Computed values

When gaseous NiH(iPr-amd) (name: (N,N'-diisopropylacetamidinato)hydridonickel) is calculated with G0W0@ωB97X-D3(BJ)//ωB97X-D3(BJ) (remark: not checked against measurements), the binding energy of the occupied level numbered 19 from the HOMO, degenerate sets counted once is 12.4 eV, the binding energy of the occupied level numbered 20 from the HOMO, degenerate sets counted once is 12.5 eV, the binding energy of the occupied level numbered 21 from the HOMO, degenerate sets counted once is 12.5 eV, the binding energy of the occupied level numbered 22 from the HOMO, degenerate sets counted once is 12.5 eV, the binding energy of the occupied level numbered 23 from the HOMO, degenerate sets counted once is 12.7 eV and the binding energy of the occupied level numbered 24 from the HOMO, degenerate sets counted once is 12.7 eV. When gaseous Cr(CO)4(CNMe) (name: tetracarbonyl(methyl isocyanide)chromium) is calculated with G0W0@ωB97X-D3(BJ)//ωB97X-D3(BJ) (remark: not checked against measurements), the binding energy of the occupied level numbered 19 from the HOMO, degenerate sets counted once is 30.3 eV, the binding energy of the occupied level numbered 20 from the HOMO, degenerate sets counted once is 33.5 eV and the binding energy of the occupied level numbered 21 from the HOMO, degenerate sets counted once is 34.1 eV. We ran G0W0@ωB97X-D3(BJ)//ωB97X-D3(BJ) on gaseous Pt(MeCp) (name: (methylcyclopentadienyl)platinum) (remark: not checked against measurements) and found that its binding energy of the occupied level numbered 19 from the HOMO, degenerate sets counted once is 21.1 eV, its binding energy of the occupied level numbered 20 from the HOMO, degenerate sets counted once is 22.4 eV, its binding energy of the occupied level numbered 21 from the HOMO, degenerate sets counted once is 23.8 eV and its binding energy of the occupied level numbered 22 from the HOMO, degenerate sets counted once is 26.5 eV. When gaseous GeCl2(OiPr) (name: dichloro(isopropoxo)germanium) is calculated with G0W0@ωB97X-D3(BJ)//ωB97X-D3(BJ) (remark: not checked against measurements), the binding energy of the occupied level numbered 19 from the HOMO, degenerate sets counted once is 15.8 eV, the binding energy of the occupied level numbered 20 from the HOMO, degenerate sets counted once is 16.2 eV, the binding energy of the occupied level numbered 21 from the HOMO, degenerate sets counted once is 18.0 eV, the binding energy of the occupied level numbered 22 from the HOMO, degenerate sets counted once is 19.9 eV, the binding energy of the occupied level numbered 23 from the HOMO, degenerate sets counted once is 22.9 eV and the binding energy of the occupied level numbered 24 from the HOMO, degenerate sets counted once is 24.9 eV.